Computed values

Calculations on orthorhombic PrBiSe3 (Cmcm) with HSE06 yield a net magnetization of 0.40 μB/atom.
Calculations on rhombohedral BaY2FeO6 (R-3) with r2SCAN (remark: doubtful) yield a net magnetization of 0.40 μB/atom.